Computed values

Calculations on the aqueous cleavage of the Ge-Ge bond of GeH2(GeH3)-GeH3 (a cluster model of germanium) by HO2⁻ (keeping its O-O bond) (3 further explicit waters, etchant at 1 mol/L, an alternative to the lowest path found, associative path) with ωB97M-V/C-PCM//B3LYP-D4 (remark: this method missed its lab check; rough, as a constrained structure stands in for a saddle; ωB97M-V's barriers for Ge and SiGe are far above those from measured etch rates) yield a Gibbs energy barrier at 25 °C (largest rise from the reactants or any minimum reached first) of 99.4 kJ/mol. With PBE0-D3(BJ)/SMD//B3LYP-D4, we obtain for the aqueous cleavage of the Ge-O bond of Ge(OH)3-OSiH3 (a cluster model of SiGe's oxide) by water (helped by NH3) (3 further explicit waters, etchant at 1 mol/L, associative path) (remark: this method missed its lab check) a Gibbs energy barrier at 25 °C (largest rise from the reactants or any minimum reached first) of 36.8 kJ/mol and a log10 of the Eyring rate per bond in s⁻¹ (25 °C, 1 mol/L of etchant) of 6.4. With ωB97M-V/C-PCM//B3LYP-D4, we obtain for the aqueous cleavage of the Si-N bond of Si(SiH3)(NH2)2-NHSiH3 (a cluster model of silicon-rich nitride) by acid hydrolysis with H3O⁺ (3 further explicit waters, etchant at 1 mol/L, associative path) (remark: this method missed its lab check; probably overstates the barrier, as another protonated group would leave first; ωB97M-V's Si-N barriers are far below those from measured etch rates) a Gibbs energy barrier at 25 °C (largest rise from the reactants or any minimum reached first, even off the path) of 66.0 kJ/mol and a log10 of the Eyring rate per bond in s⁻¹ (25 °C, 1 mol/L of etchant) of 1.2. Calculations on the aqueous cleavage of the Si-O bond of SiF3-OPO(OH)2 (a cluster model of phosphosilicate glass) by water (helped by H3PO4) (3 further explicit waters, etchant at 1 mol/L, associative path) with ωB97M-V/SMD//B3LYP-D4 (remark: this method missed its lab check) yield a Gibbs energy barrier at 25 °C (largest rise from the reactants or any minimum reached first) of 24.4 kJ/mol and a log10 of the Eyring rate per bond in s⁻¹ (25 °C, 1 mol/L of etchant) of 8.5. Calculations on the aqueous cleavage of the Si-Ge bond of SiH(GeH3)2-GeH3 (a cluster model of SiGe) by HF2⁻ (3 further explicit waters, etchant at 1 mol/L, associative path) with ωB97M-V/SMD//B3LYP-D4 (remark: this method missed its lab check; rough, as its top isn't a saddle; ωB97M-V's barriers for Ge and SiGe are far above those from measured etch rates) yield a Gibbs energy barrier at 25 °C (largest rise from the reactants or any minimum reached first) of 88.7 kJ/mol, a log10 of the Eyring rate per bond in s⁻¹ (25 °C, 1 mol/L of etchant) of -2.8 and a log10 of the second-order Eyring rate constant per bond in L mol⁻¹ s⁻¹ (25 °C, dilute limit) of -2.8. With r2SCAN-D4/SMD//B3LYP-D4, we obtain for water attack on cluster-modeled SiGe (SiHF2-GeH3) with Si-Ge bond rupture in aqueous solution (3 further explicit waters, in pure water, associative path) (remark: this method missed its lab check; ωB97M-V's barriers for Ge and SiGe are far above those from measured etch rates) a Gibbs energy barrier at 25 °C (largest rise from the reactants or any minimum reached first) of 57.1 kJ/mol and a log10 of the Eyring rate per bond in s⁻¹ (25 °C, in pure water) of 2.8. With r2SCAN-D4/SMD//B3LYP-D4, we obtain for the aqueous cleavage of the Si-Si bond of Si(OH)-Si across the dimer of a nine-atom cage cut from Si(100) and capped with H (a cluster model of silicon) by OH⁻ (3 further explicit waters, etchant at 1 mol/L, direct path with no adduct) (remark: this method missed its lab check; a lower path may exist) a Gibbs energy barrier at 25 °C (largest rise from the reactants or any minimum reached first) of 66.7 kJ/mol and a log10 of the Eyring rate per bond in s⁻¹ (25 °C, 1 mol/L of etchant) of 1.1. With LC-ωPBE-D3(BJ)/SMD//B3LYP-D4, we obtain for Ge-Ge scission by H2O(l) (Ge model cluster: GeH2F-GeH3) (3 further explicit waters, in pure water, associative path) (remark: this method missed its lab check; ωB97M-V's barriers for Ge and SiGe are far above those from measured etch rates) a Gibbs energy barrier at 25 °C (largest rise from the reactants or any minimum reached first) of 161.9 kJ/mol and a log10 of the Eyring rate per bond in s⁻¹ (25 °C, in pure water) of -15.6. Calculations on Ga–O bond cleavage in Ga(OH)2(H2O)-OGa(OH)2(H2O) (a cluster model of Ga2O3) by aqueous NH2OH attacking through its O atom (3 further explicit waters, etchant at 1 mol/L, an alternative to the lowest path found, a path on which the metal first binds the new group) with ωB97M-V/C-PCM//B3LYP-D4 (remark: this method missed its lab check; the metal has fewer neighbors than in many solids, so may react far more easily than its film; the metal may hold too few waters; ωB97M-V's barriers on metals are below measured ones; forms with a further bridge, which can be much lower, were left out) yield a Gibbs energy barrier at 25 °C (largest rise from the reactants or any minimum reached first) of 56.4 kJ/mol. With ωB97M-V/C-PCM//B3LYP-D4, we obtain for Si–N bond cleavage by aqueous H2PO4⁻ in the silicon nitride cluster model Si(NHSiH3)2(OH)-NHSiH3 (3 further explicit waters, etchant at 1 mol/L, a second alternative to the lowest path found, associative path) (remark: this method missed its lab check; ωB97M-V's Si-N barriers are far below those from measured etch rates) a Gibbs energy barrier at 25 °C (largest rise from the reactants or any minimum reached first) of 79.1 kJ/mol. Calculations on Si(OSiH3)2(CH3)–OSiH3 + HF·H3O⁺ (aqueous Si–O cleavage, low-k OSG cluster model) (3 further explicit waters, etchant at 1 mol/L, its parts already together, an alternative to the lowest path found, associative path) with LC-ωPBE-D3(BJ)/SMD//B3LYP-D4 (remark: this method missed its lab check) yield a Gibbs energy barrier at 25 °C (largest rise from the reactants or any minimum reached first) of 89.2 kJ/mol. With LC-ωPBE-D3(BJ)/SMD//B3LYP-D4, we obtain for HCl-induced splitting of Y(OH)F(H2O)-OY(OH)2(H2O) (Y2O3 model cluster) at its Y–O bond under aqueous conditions (3 further explicit waters, etchant at 1 mol/L, its parts already together, a path on which the metal first binds the new group) (remark: this method missed its lab check; the metal has fewer neighbors than in many solids, so may react far more easily than its film; the metal may hold too few waters; ωB97M-V's barriers on metals are below measured ones; forms with a further bridge, which can be much lower, were left out) a Gibbs energy barrier at 25 °C (largest rise from the reactants or any minimum reached first) of 47.8 kJ/mol and a log10 of the Eyring rate per bond in s⁻¹ (25 °C, 1 mol/L of preassociated etchant) of 4.4. Calculations on the aqueous oxidation of the Ge-Si bond of GeH-Si at a corner of a ten-atom cage cut from silicon and capped with H, as on a (111) face, with Si elsewhere (a cluster model of SiGe) by HO2⁻ (3 further explicit waters, etchant at 1 mol/L, multistep oxidation) with ωB97M-V/SMD//B3LYP-D4 (remark: this method missed its lab check; ωB97M-V's barriers for Ge and SiGe are far above those from measured etch rates) yield a Gibbs energy barrier at 25 °C (largest rise from the reactants or any minimum reached first) of 43.4 kJ/mol, a log10 of the Eyring rate per bond in s⁻¹ (25 °C, 1 mol/L of etchant) of 5.2 and a log10 of the second-order Eyring rate constant per bond in L mol⁻¹ s⁻¹ (25 °C, dilute limit) of 5.2. Calculations on the H2SO4-assisted SiF3-N(SiH3)2 + H2O reaction (aqueous Si–N cleavage, silicon nitride cluster model) (3 further explicit waters, etchant at 1 mol/L, its parts already together, an alternative to the lowest path found, associative path) with ωB97M-V/SMD//B3LYP-D4 (remark: this method missed its lab check; ωB97M-V's Si-N barriers are far below those from measured etch rates) yield a Gibbs energy barrier at 25 °C (largest rise from the reactants or any minimum reached first) of 47.5 kJ/mol. With LC-ωPBE-D3(BJ)/SMD//B3LYP-D4, we obtain for the aqueous cleavage of the Si-O bond of Si(OH)3-OSi(OH)3 (a cluster model of SiO2) by HF with acetic acid (3 further explicit waters, etchant at 1 mol/L, its parts already together, a second alternative to the lowest path found, associative path) (remark: this method missed its lab check) a Gibbs energy barrier at 25 °C (largest rise from the reactants or any minimum reached first) of 60.8 kJ/mol. Calculations on Si-O bond breaking by H3PO4(aq) plus H3O⁺(aq) in SiO2 modeled as a Si(OH)2F-OSi(OH)3 cluster (3 further explicit waters, etchant at 1 mol/L, its parts already together, associative path) with ωB97M-V/C-PCM//B3LYP-D4 (remark: this method missed its lab check) yield a Gibbs energy barrier at 25 °C (largest rise from the reactants or any minimum reached first) of 62.4 kJ/mol and a log10 of the Eyring rate per bond in s⁻¹ (25 °C, 1 mol/L of preassociated etchant) of 1.9. Calculations on the aqueous Si–Ge oxidation reaction between H2O2 and the Si(GeH3)2(OH)–GeH3 molecular cluster model of SiGe (3 further explicit waters, etchant at 1 mol/L, an alternative to the lowest path found, multistep oxidation) with ωB97M-V/C-PCM//B3LYP-D4 (remark: this method missed its lab check; ωB97M-V's barriers for Ge and SiGe are far above those from measured etch rates) yield a Gibbs energy barrier at 25 °C (largest rise from the reactants or any minimum reached first) of 101.3 kJ/mol. Calculations on the breaking of the silicon-silicon bond in SiH(SiH3)2-SiH3 (a molecular model of silicon) by the F⁻ ion in water (3 further explicit waters, etchant at 1 mol/L, an alternative to the lowest path found, direct path with no adduct) with r2SCAN-D4/SMD//B3LYP-D4 (remark: this method missed its lab check) yield a Gibbs energy barrier at 25 °C (largest rise from the reactants or any minimum reached first) of 125.3 kJ/mol. Calculations on the aqueous cleavage of the Al-O bond of [C2H8AlO8]⁺ (SMILES O=C1[O][Al+:1](<-[OH2])(<-[OH2])(<-[OH2])(<-[OH2:2])[O]C1=O, between its mapped atoms) by water (3 further explicit waters, in pure water, water exchange) with PBE0-D3(BJ)/SMD//B3LYP-D4 (remark: this method missed its lab check; ωB97M-V's barriers on metals are below measured ones) yield a Gibbs energy barrier at 25 °C (largest rise from the reactants or any minimum reached first) of 32.4 kJ/mol and a log10 of the Eyring rate per bond in s⁻¹ (25 °C, in pure water) of 7.1. Calculations on wet-chemical Si-H bond oxidation by aqueous H2O2 in a SiH(SiH3)2-H cluster representing silicon (3 further explicit waters, etchant at 1 mol/L, an alternative to the lowest path found, one-step oxidation) with ωB97M-V/C-PCM//B3LYP-D4 (remark: this method missed its lab check; a closed shell was kept, though an open one is lower; probably too high, as this functional overestimates saddles with a long O-O bond) yield a Gibbs energy barrier at 25 °C (largest rise from the reactants or any minimum reached first) of 183.9 kJ/mol. Calculations on the aqueous-phase reaction of F⁻ with Si(GeH3)2(SiH3)-H (SiGe cluster model) that breaks the Si-H bond (3 further explicit waters, etchant at 1 mol/L, associative path) with ωB97M-V/SMD//B3LYP-D4 (remark: this method missed its lab check) yield a Gibbs energy barrier at 25 °C (largest rise from the reactants or any minimum reached first) of 130.0 kJ/mol, a log10 of the Eyring rate per bond in s⁻¹ (25 °C, 1 mol/L of etchant) of -10.0 and a log10 of the second-order Eyring rate constant per bond in L mol⁻¹ s⁻¹ (25 °C, dilute limit) of -10.0. Calculations on the aqueous oxidation of the Si-H bond of SiH(SiH3)2-H (a cluster model of silicon) by H2O2 with NH3 (3 further explicit waters, etchant at 1 mol/L, its parts already together, an alternative to the lowest path found, one-step oxidation) with ωB97M-V/C-PCM//B3LYP-D4 (remark: this method missed its lab check) yield a Gibbs energy barrier at 25 °C (largest rise from the reactants or any minimum reached first) of 123.3 kJ/mol. Calculations on the aqueous cleavage of the Ge-H bond of GeH(GeH3)(OH)-H (a cluster model of germanium) by F⁻ (3 further explicit waters, etchant at 1 mol/L, associative path) with PBE0-D3(BJ)/SMD//B3LYP-D4 (remark: this method missed its lab check; rough, as its top isn't a saddle; ωB97M-V's barriers for Ge and SiGe are far above those from measured etch rates) yield a Gibbs energy barrier at 25 °C (largest rise from the reactants or any minimum reached first) of 144.0 kJ/mol and a log10 of the Eyring rate per bond in s⁻¹ (25 °C, 1 mol/L of etchant) of -12.4. With PBE0-D3(BJ)/SMD//B3LYP-D4, we obtain for the aqueous cleavage of the Ge-O bond of GeCl3-OGeH3 (a cluster model of GeO2) by H3PO4 (3 further explicit waters, etchant at 1 mol/L, associative path) (remark: this method missed its lab check) a Gibbs energy barrier at 25 °C (largest rise from the reactants or any minimum reached first) of 57.4 kJ/mol and a log10 of the Eyring rate per bond in s⁻¹ (25 °C, 1 mol/L of etchant) of 2.7.